| formula | symmetry | system | functional | remark | conduction-band effective mass [m₀] | observed |
|---|---|---|---|---|---|---|
| Zn6SeTe5 | P3m1, #156 | - | vdW-DF-cx | - | 0.12 | - |
| CuP2 | P21/c | +0.8% uniaxial strain along [010] | GGA-PBEsol | - | 0.63 | - |
| MgS | P63mc, #186 | -1% uniaxial deformation along [1-100] | PBEsol+D3 | - | 0.25 | - |
| GeSi3O8 | C2, #5 | - | RPBE | - | 0.66 | - |
| MgZn2Se3 | P3m1, #156 | - | PBEsol+D3(BJ) | - | 0.11 | - |
| Mo3WS8 | Imm2 | +1% uniaxial strain along [100] | GFN1-xTB (tight binding) | doubtful: it relaxed to a cell whose proportions differ from the given one's by over 8% | 0.82 | - |
| AlIn3N4 | Cm | -1.5% biaxial strain in the (010) plane | r²SCAN | - | 0.11 | - |
| InGaZnO4 | R3m, #160 | biaxial ε∥ = -0.75%, (0001) plane | r²SCAN | - | 0.21 | unstrained InGaZnO4 (amorphous): electron mass = 0.34 m_e |
| Al3AsSb2 | Cc, #9 | - | GGA-PBE | doubtful | 0.34 | - |
| ZrGeSi2O8 | C2 | -4.5% biaxial strain in the (100) plane, other dimensions held | PW91 | - | 0.69 | - |
| wurtzite AlAs | - | - | r2SCAN+D4 | doubtful | 0.31 | AlAs (F-43m): electron mass = 0.71 m_e (density-of-states, X minimum) |
| ScAl3N4 | Cm | +2% biaxial strain in the (100) plane, other dimensions held | r²SCAN | - | 0.32 | - |
| RbPbI2Br | P4/mmm, #123 | at p = 2 GPa | SCAN | - | 0.14 | - |
| Sr3CaSe4 | Cmmm, #65 | - | PW91 | doubtful | 0.37 | - |
| MgSc2PbO6 | Imm2 | - | LAK | - | 0.47 | - |
| SnSi3O8 | Immm | -3% biaxial strain in the (001) plane | GGA-PBEsol | - | 0.38 | - |
| Mg5S3Se2 | R3m | - | LDA | - | 0.21 | - |
| Y2Sc2InGa2N7 | Imm2, #44 | - | r²SCAN | doubtful | 0.73 | - |
| La2YLuO6 | P3m1 | - | GGA-PBE | - | 1.67 | - |
| W3MoS6Se2 | Imm2, #44 | biaxial ε∥ = -1%, (010) plane | PBE+D3(BJ) | doubtful | 0.54 | - |
| GeSiO4 | P21, #4 | biaxially strained by -3.6% in the (100) plane, cell otherwise fixed | GGA-PBE | - | 0.56 | - |
| Sn2ZrTiO6 | Pmm2 | on the lattice of Pb2ZrTiO6 | GGA-PBEsol | - | 0.32 | - |
| Ce2TiO6 | P-3m1, #164 | at the lattice parameters of Ce2ZrO6 | BLYP+U | doubtful | 4.48 | - |
| TaVNb2O10 | Cm, #8 | - | r²SCAN | doubtful | 0.64 | - |